Relaxed structures from a DFT study of the gas-phase protolysis HfCl4 + (CH3)2NNH2 → Hf(CH3N(CH3)NH)Cl3 + HCl

They can include metastable forms and fragments. Learned potentials proposed many of the starting structures.

A free molecule (2 C, 3 Cl, 7 H, 1 Hf and 2 N atoms, singlet), relaxed in ωB97X-D3(BJ):
15
pbc="F F F"
Hf -0.332 1.362 1.403
C 0.343 -1.619 0.097
H 1.424 -1.802 0.019
H -0.19 -2.286 -0.605
H 0.018 -1.832 1.122
N 0.064 -0.214 -0.219
C 0.493 0.142 -1.577
H 0.276 1.201 -1.76
H -0.037 -0.477 -2.323
H 1.575 -0.024 -1.671
N -1.265 0.186 0.083
H -1.998 -0.261 -0.451
Cl -2.163 2.457 2.388
Cl 0.774 0.158 3.103
Cl 1.018 3.009 0.391

The reactants' complex (2 C, 4 Cl, 8 H, 1 Hf and 2 N atoms, singlet), relaxed in ωB97X-D3(BJ):
17
pbc="F F F"
Hf -0.501 1.068 1.569
Cl -1.77 -0.87 2.238
Cl 1.646 0.676 2.438
Cl -0.212 2.974 0.121
Cl -1.513 2.393 3.229
C 1.101 0.282 -1.327
H 2.123 0.059 -0.995
H 0.914 -0.201 -2.303
H 0.992 1.369 -1.405
N 0.183 -0.243 -0.306
C 0.292 -1.708 -0.233
H 0.119 -2.16 -1.226
H 1.309 -1.943 0.108
H -0.418 -2.1 0.502
N -1.185 0.199 -0.512
H -1.821 -0.59 -0.568
H -1.259 0.794 -1.331
